We ran PBEsol on rhombohedral BaSrTl2I6 in R3 and found that its heat of formation is -1.44 eV per atom.

We ran BLYP on monoclinic V4Cr3 in Cm (remark: doubtful: it includes the strain energy of another functional's geometry) and found that its heat of formation is -0.01 eV per atom.

We ran r²SCAN+D3(BJ)-ATM on rhombohedral InAl3As2Sb2 in R3m and found that its heat of formation is -0.34 eV per atom.

We ran r2SCAN on hexagonal dititanium carbide in P-62m and found that its heat of formation is -0.48 eV per atom.